Calculated properties

ordered Cd0.5Zn0.5Se (P3m1) was studied in PET-OMAD-S (machine-learned potential), where its shear modulus (Hill average) equals 19.68 GPa, its Young's modulus (Hill average) equals 52.79 GPa, its elastic constant C11 equals 79.95 GPa, its elastic constant C12 equals 43.52 GPa, its elastic constant C13 equals 37.82 GPa and its elastic constant C33 equals 100.9 GPa.